DFT results

crystal & symmetry & method & splitting of the top two valence bands [eV] \\
\hline
Hg$_{2}$SiSe$_{4}$ & I-4 & r2SCAN+rVV10 & 0.00 \\